Formula  Space group  System  Method  Remark  Result
4H-SiC  P63mc  Cl on C's site next to Mg on Si's site, in its lowest form at each charge  HSE06  not checked against measurements  hydrostatic strain-induced shift in formation energy for charge state q = -1 at ΔV/V = -1.5%, with EF at the valence band maximum 390 meV; hydrostatic strain-induced shift in formation energy for charge state q = -1 at ΔV/V = +1.5%, with EF at the valence band maximum -386 meV; formation enthalpy change of the defect in charge state -1 with -2% equibiaxial strain in the (001) plane, Fermi energy at the valence-band edge 829 meV; formation enthalpy change of the defect in charge state -1 with +2% equibiaxial strain in the (001) plane, Fermi energy at the valence-band edge -1078 meV; formation enthalpy change of the defect in charge state -1 with uniaxial loading along [100] to -1% strain, preferred orientation, Fermi energy at the valence-band edge 73 meV; formation enthalpy change of the defect in charge state -1 with uniaxial loading along [100] to +1% strain, preferred orientation, Fermi energy at the valence-band edge -292 meV
rutile germanium dioxide  #136  Ir-on-Ge substitution, global-minimum configuration found for each charge state  HSE06  the supercell may bias an open shell's anisotropy; not checked against measurements  change in defect formation energy at -1.5% volumetric strain under hydrostatic deformation, charge state 0 104 meV; change in defect formation energy at +1.5% volumetric strain under hydrostatic deformation, charge state 0 -96 meV; formation energy at -2% (001) biaxial strain relative to the unstrained crystal, q = 0 84 meV; formation energy at +2% (001) biaxial strain relative to the unstrained crystal, q = 0 -14 meV; formation energy relative to the unstrained crystal at -1% strain under [100] uniaxial stress, defect charge 0 6 meV; formation energy relative to the unstrained crystal at +1% strain under [100] uniaxial stress, defect charge 0 -8 meV
cubic Y2O3  Ia-3  Ge on Y's site next to a vacancy of O, in its lowest form at each charge  HSE06  not checked against measurements  hydrostatic strain-induced shift in formation energy for charge state q = -1 at ΔV/V = -1.5%, with EF at the valence band maximum 28 meV; hydrostatic strain-induced shift in formation energy for charge state q = -1 at ΔV/V = +1.5%, with EF at the valence band maximum -42 meV; ΔEf at -2% biaxial strain in the (001) plane, lowest-energy defect orientation, q = -1, EF = E_VBM -47 meV; ΔEf at +2% biaxial strain in the (001) plane, lowest-energy defect orientation, q = -1, EF = E_VBM -166 meV; formation enthalpy change of the defect in charge state -1 with uniaxial loading along [110] to -1% strain, preferred orientation, Fermi energy at the valence-band edge -56 meV; formation enthalpy change of the defect in charge state -1 with uniaxial loading along [110] to +1% strain, preferred orientation, Fermi energy at the valence-band edge -70 meV
monoclinic zirconia  -  Cl-on-O substitution adjacent to a F interstitial, global-minimum configuration found for each charge state  HSE06  not checked against measurements  change in defect formation energy at -1.5% volumetric strain under hydrostatic deformation, charge state 0 152 meV; change in defect formation energy at +1.5% volumetric strain under hydrostatic deformation, charge state 0 -143 meV; formation energy at -2% (001) biaxial strain relative to the unstrained crystal, q = 0 353 meV; formation energy at +2% (001) biaxial strain relative to the unstrained crystal, q = 0 -275 meV; formation energy relative to the unstrained crystal at -1% strain under [100] uniaxial stress, defect charge 0 -2 meV; formation energy relative to the unstrained crystal at +1% strain under [100] uniaxial stress, defect charge 0 1 meV
CuAu-I ordered InGaAs2  #115  In antisite on the As site, alloy with ordered site occupancies, energetically preferred defect structure taken separately for each charge  HSE06  the spin is unsure; not checked against measurements  hydrostatic strain-induced shift in formation energy for charge state q = +1 at ΔV/V = -1.5%, with EF at the valence band maximum 95 meV; hydrostatic strain-induced shift in formation energy for charge state q = +1 at ΔV/V = +1.5%, with EF at the valence band maximum -97 meV; formation enthalpy change of the defect in charge state +1 with +2% equibiaxial strain in the (001) plane, Fermi energy at the valence-band edge -167 meV; formation enthalpy change of the defect in charge state +1 with uniaxial loading along the tetragonal-cell [100] direction to -1% strain, preferred orientation, Fermi energy at the valence-band edge -12 meV; formation enthalpy change of the defect in charge state +1 with uniaxial loading along the tetragonal-cell [100] direction to +1% strain, preferred orientation, Fermi energy at the valence-band edge -77 meV
zinc-blende cadmium telluride  -  W-on-Cd substitution, global-minimum configuration found for each charge state  HSE06  not checked against measurements  hydrostatic strain-induced shift in formation energy for charge state q = +1 at ΔV/V = -1.5%, with EF at the valence band maximum -11 meV; hydrostatic strain-induced shift in formation energy for charge state q = +1 at ΔV/V = +1.5%, with EF at the valence band maximum 10 meV; ΔEf at -2% biaxial strain in the (001) plane, lowest-energy defect orientation, q = +1, EF = E_VBM -31 meV; ΔEf at +2% biaxial strain in the (001) plane, lowest-energy defect orientation, q = +1, EF = E_VBM 40 meV; formation enthalpy change of the defect in charge state +1 with uniaxial loading along [110] to -1% strain, preferred orientation, Fermi energy at the valence-band edge 22 meV; formation enthalpy change of the defect in charge state +1 with uniaxial loading along [110] to +1% strain, preferred orientation, Fermi energy at the valence-band edge -10 meV
zinc-blende GaAs  F-43m  Cu on Ga's site next to N on As's site, in its lowest form at each charge  HSE06  -  hydrostatic strain-induced shift in formation energy for charge state q = -2 at ΔV/V = -1.5%, with EF at the valence band maximum -230 meV; hydrostatic strain-induced shift in formation energy for charge state q = -2 at ΔV/V = +1.5%, with EF at the valence band maximum 215 meV; ΔEf at -2% biaxial strain in the (001) plane, lowest-energy defect orientation, q = -2, EF = E_VBM -534 meV; ΔEf at +2% biaxial strain in the (001) plane, lowest-energy defect orientation, q = -2, EF = E_VBM 36 meV; formation enthalpy change of the defect in charge state -2 with uniaxial loading along [110] to -1% strain, preferred orientation, Fermi energy at the valence-band edge -215 meV; formation enthalpy change of the defect in charge state -2 with uniaxial loading along [110] to +1% strain, preferred orientation, Fermi energy at the valence-band edge 3 meV
bixbyite indium oxide  #206  Ga-on-In substitution adjacent to a Mo-on-In substitution, global-minimum configuration found for each charge state  HSE06  the supercell may bias an open shell's anisotropy; not checked against measurements  hydrostatic strain-induced shift in formation energy for charge state q = +2 at ΔV/V = -1.5%, with EF at the valence band maximum -168 meV; hydrostatic strain-induced shift in formation energy for charge state q = +2 at ΔV/V = +1.5%, with EF at the valence band maximum 159 meV; ΔEf at -2% biaxial strain in the (001) plane, lowest-energy defect orientation, q = +2, EF = E_VBM -212 meV; ΔEf at +2% biaxial strain in the (001) plane, lowest-energy defect orientation, q = +2, EF = E_VBM 225 meV; formation enthalpy change of the defect in charge state +2 with uniaxial loading along [110] to -1% strain, preferred orientation, Fermi energy at the valence-band edge -48 meV; formation enthalpy change of the defect in charge state +2 with uniaxial loading along [110] to +1% strain, preferred orientation, Fermi energy at the valence-band edge 20 meV